With r2SCAN+rVV10, we obtain for Y3ScSe6 in R-3 a m_h (∥ ab) of 0.88 m_e and a m_h* (∥ c) of 1.1 m_e. With r²SCAN, we obtain for KBeF3 in P212121 a hole eff. mass (b direction) of 9.7 m_e, an a-axis hole mass m_h,a of 18 m_e and a m_h* (∥ c) of 33 m_e. With r²SCAN, we obtain for Sr3CaRe2N6 in P-3m1 a m_h (∥ ab) of 1.9 m_e and a m_h* (∥ c) of 1.8 m_e. Calculations on AgCr(SO4)2 in C2/m with r2SCAN+U yield a hole effective mass at 4° from [10−1] of 5.4 m_e, a hole eff. mass (b direction) of 10 m_e and a hole effective mass at 2° from [101] of 15 m_e. Calculations on C4H12N6O3 in P-1 with r2SCAN+rVV10 yield a hole effective mass at 10° from [011] of 3.0 m_e, a hole effective mass at 16° from [1−10] of 6.3 m_e and a hole effective mass at 14° from [11−1] of 11 m_e. Calculations on NpBr4 in P2/c with r2SCAN+rVV10 yield a hole eff. mass (b direction) of 3.7 m_e, an effective mass of holes at 2° to the ab-plane normal of 3.7 m_e and a hole effective mass at 2 degrees from the crystallographic a direction of 9.1 m_e. Calculations on NaNd2CuS4 in Cmcm with r²SCAN yield an a-axis hole mass m_h,a of 0.49 m_e, a m_h* (∥ c) of 1.7 m_e and a hole eff. mass (b direction) of 11 m_e. Calculations on Ag3NSeO3 in R3c with r²SCAN yield a m_h (∥ ab) of 2.8 m_e and a m_h* (∥ c) of 1.6 m_e. Calculations on K3YIn2O6 in C2/m with r²SCAN yield a hole effective mass at 5 degrees from the crystallographic a direction of 2.6 m_e, a hole eff. mass (b direction) of 3.2 m_e and an effective mass of holes at 5° to the ab-plane normal of 17 m_e. With r2SCAN+rVV10, we obtain for C9H15N5O3 in P-1 a hole eff. mass (b direction) of 2.7 m_e. Calculations on Ag3AsO4 in C2/c with r²SCAN yield an effective mass of holes at 11° to the ab-plane normal of 1.4 m_e, a hole eff. mass (b direction) of 2.2 m_e and a hole effective mass at 11 degrees from the crystallographic a direction of 3.0 m_e. With r2SCAN+rVV10, we obtain for Rb2MnCr2Se6 in C2/m an a-axis hole mass m_h,a of 1.1 m_e, a hole eff. mass (b direction) of 1.1 m_e and a hole effective mass perpendicular to the ab plane of 29 m_e. Calculations on MgZrTeO6 in P-31c with r²SCAN yield a m_h (∥ ab) of 8.9 m_e and a m_h* (∥ c) of 1.7 m_e. Calculations on AgInGeS4 in I-4 with r2SCAN+rVV10 yield a m_h (∥ ab) of 2.2 m_e and a m_h* (∥ c) of 1.7 m_e. Calculations on ZrTeS4 in P2/m with r2SCAN+rVV10 yield a m_h* (6° from a*) of 0.10 m_e, a hole eff. mass (b direction) of 0.83 m_e and an effective hole mass along a direction tilted 6° from the c axis of 1.2 m_e. Calculations on EuGaTeO6 in P312 with r²SCAN yield a m_h (∥ ab) of 4.2 m_e and a m_h* (∥ c) of 4.0 m_e.